DFT results

Calculations on the (0001) surface of CsLaTh2O6 in P-3m1 with HSE06, as a correction to r2SCAN yield a HSE06 ionization potential of the most stable surface of 2.34 eV and an electron affinity χ calculated with HSE06 of -1.78 eV.